DFT results

When the (100) surface of PdPtGe (P4/nmm) (7.7 Å film) is calculated with hybrid DFT (HSE06), the near-Fermi-level density of states (DOS, window half-width ≈ 0.2 eV) is 0.307 states/eV per atom.

When a neutral Hf monovacancy (site 3 of 3) in CHf₃N₃Zr₃ (P1) (30-atom cell, from the pure elements) is calculated with optB88-vdW (remark: doubtful: it includes the strain energy of another functional's geometry), the E_form is 3.03 eV.

We ran r2SCAN+rVV10 on an ultrathin sheet of ordered PtS₀.₅Se₁.₅ (Pm) (2 layers) (remark: doubtful) and found that its E_vac − E_CBM is 4.98 eV.

When the (110) surface of Ag2ZnGeS4 (Pmn21) (10.2 Å film) is calculated with r2SCAN+SOC (remark: doubtful: it includes the strain energy of another functional's geometry), the surface formation energy is 0.25 J m⁻².

When a slab cut parallel to the (100) plane of Au₃Sn₄ (about 8 Å thick (on the ordered crystal's own axes), with In for the outermost Sn) is calculated with DFT (PBEsol), the ⟨dNN⟩ is 2.741 Å, the thickness between the outermost atoms is 6.870 Å and the substituent–host nearest-neighbor distance in the film is 2.716 Å.

When AgGaTe₄Zn₂ (Pm) is calculated with DFT (r2SCAN), the θD from elastic constants is 192.6 K.

We ran SG4 on a neutral Y-on-Mg antisite in AuCuMg₃PdY₃ (P3) (27-atom cell) and found that its near-Fermi-level density of states (DOS, window half-width ≈ 0.4 eV) is 0.781 states/eV per atom.

When the (11-20) CNi₃ surface (P6₃22) (9.0 Å film) is calculated with DFT (PBEsol), the work function is 4.69 eV.

We ran LC-ωPBE on Ir₃P₈Rh (P1) and found that its energy at which optical absorption first reaches 10 per micrometre is 6.487 eV, its R at 589 nm is 23.63 %, its refractive index at 589 nm is 2.892, its absorption index k at 589 nm is 0.000, its refractive index at 193 nm is 4.126 and its absorption index k at 193 nm is 0.075.

We ran PBEsol+D3 on a neutral As monovacancy (3-fold site) in As₂Se₃ (C2/m) (30-atom cell, As-rich) (remark: doubtful: it includes the strain energy of another functional's geometry) and found that its E_form is 2.30 eV.

We ran DFT (r2SCAN) on Y incorporated on the Sc sublattice in LiN₄NbSc₂ (Fmm2) (1 in 8) and found that its calculated largest gap near EF is 1.089 eV and its calculated ε(lowest unoccupied) − ε(highest occupied) is 1.089 eV.

When the (11-20) Br₂CaHg surface (R-3m) (6.2 Å film) is calculated with MS-PBEl, the calculated band gap is 3.57 eV.

When the (010) surface of CrPdAs (Pnma) (3.8 Å film) is calculated with mBEEF, the near-Fermi-level density of states (DOS, window half-width ≈ 0.2 eV) is 0.538 states/eV per atom, the spin polarization around the Fermi energy is 9.81 % and the maximum spin magnetic moment on a single atom is 3.830 μB.

We ran hybrid DFT (HSE06) on the (001) surface of BaTiO3 (C2/c) (11.9 Å film) and found that its surface formation energy is 0.58 J m⁻².

We ran LDA (VWN) on ordered Hf₀.₅Zr₀.₅Se₂ (P2/m) (remark: doubtful: it includes the strain energy of another functional's geometry) and found that its formation energy referenced to the R-3m phases of ZrSe₂ and HfSe₂ is 0.374 meV/atom.

When Sb incorporated on the Ni sublattice in Cr3Si-type NiV₃ (1 in 8) is calculated with r2SCAN+rVV10, the near-Fermi-level density of states (DOS, window half-width ≈ 0.4 eV) is 1.202 states/eV per atom.

We ran DFT (LDA) on the (010) BaMgSi surface (Pnma) (9.5 Å film) and found that its E_vac − E_CBM is 2.96 eV.

When the (11-20) surface of CoPt2Cu (R3m) (6.7 Å film) is calculated with hybrid DFT (HSE06), the work function is 4.64 eV.

When GdS₂ (P2₁/c) is calculated with hybrid DFT (HSE06), the calculated band gap is 0.59 eV.

We ran DFT (r2SCAN) on C₃GeSi₃Sn (Amm2) and found that its calculated band gap is 0.00 eV.

We ran hybrid DFT (HSE06) on a neutral O vacancy (2-fold site) in NaInGe2O6 (C2/c) (40-atom cell, from the pure elements) and found that its E_form is 3.76 eV.

We ran DFT (r2SCAN) on the (010) surface of Mg2TaN3 (C2/m) (9.2 Å film) and found that its ⟨dNN⟩ is 2.042 Å, its z_max − z_min of the slab's atomic positions is 7.912 Å and its minimum nearest-neighbour distance is 1.978 Å.

We ran AM05 on Mg₅SrTe₆ (C2/m) (remark: doubtful: it includes the strain energy of another functional's geometry) and found that its enthalpy of formation is -0.91 eV/atom.

We ran HISS+SOC on the (100) surface of In2AlPSb2 (I-4m2) (8.8 Å film) and found that its calculated band gap is 1.49 eV.

When the (100) PdZn₃ surface (I4/mmm) (5.5 Å film) is calculated with DFT (LDA) (remark: doubtful: it includes the strain energy of another functional's geometry), the surface formation energy is 1.62 J m⁻².

When Se₃SrZr (Pnma) is calculated with vdW-DF-cx, the calculated band gap is 0.17 eV.

We ran PET-OMAD-S (machine-learned potential) on S incorporated on the Se sublattice (site 4 of 4) in ReSe₈W₃ (Imm2) (1 in 16) (remark: doubtful: it includes the strain energy of another functional's geometry) and found that its energy of substitution is -0.40 eV.

We ran DFT (r2SCAN) on the (010) AuNaSe₂ surface (P2₁/c) (12.5 Å film) and found that its E_vac − E_CBM is 4.80 eV.

We ran rVV10 on S₁₀Ta₃V (Pm) and found that its Γ-point frequency of the computational cell's topmost phonon branch is 589.2 1/cm.

We ran DFT (r2SCAN) on a neutral Al monovacancy (site 1 of 3) in Al₂CuTi₃ (P2/m) (24-atom cell) and found that its near-Fermi-level density of states (DOS, window half-width ≈ 0.4 eV) is 1.006 states/eV per atom.

When Si incorporated on the As sublattice in AsPd₂SnSr (Cmme) (1 in 6) is calculated with DFT (r2SCAN), the a-axis length is 6.517 Å, the b-axis lattice constant is 6.585 Å, the c is 10.14 Å, the ⟨dNN⟩ (dopant site, 4-fold coordination) is 2.425 Å and the volumetric strain based on volume per atom is -0.670 %.

We ran DFT (PBEsol) on the (11-20) CHfNTa surface (P3m1) (9.3 Å film) and found that its work function is 3.94 eV.